DFT results

formula, symmetry, case, functional, result
cesium erbium sulfide (CsErS2), No. 166, "(0001) biaxial strain, ε = -1.2%", r2SCAN0, net spin moment 0.75 μB/atom
scandium palladium fluoride (ScPdF6), No. 2, -, HSE06 hybrid DFT, DOS near EF (about ±0.2 eV) 0.482 states/eV per atom
Mg3Hg3S5Te, No. 156, in the Cd3Mg3S5Te lattice, r2SCAN0, computed band gap 0.95 eV
La2GaCoO6, R-3, on the lattice of La2InGaO6, LAK, net spin moment 0.40 μB/atom
3R-MoSSe, R3m, -1.5% biaxial strain in the (0001) plane, r2SCAN+D3(BJ), volume per atom 18.7 Å³/atom
copper silver gallium selenide (CuAgGa2Se4), No. 82, -, PET-OMAD-S (machine-learned potential), polycrystalline shear modulus in the Voigt-Reuss-Hill approximation 21.49 GPa; Young's modulus (Voigt–Reuss–Hill average) 57.80 GPa; frequency of the highest optical mode at Γ in the computed cell 241.8 cm⁻¹; enthalpy of mixing ΔH_mix from the I-42d end members CuGaSe2 and AgGaSe2 8.617 meV atom⁻¹; νH 0.345; longitudinal acoustic velocity (polycrystalline average) 3.992 km/s
lutetium indium bismuth oxide (Lu2InBiO6), No. 146, -, HSE06 hybrid DFT, computed minimum vertical band gap 3.692 eV; directionally averaged hole effective mass (harmonic mean) 2.539 m0
Sc2S2Se, No. 71, +2% [001] uniaxial strain, PET-MAD-S 1.6 (machine-learned potential), volume per atom 23.2 Å³/atom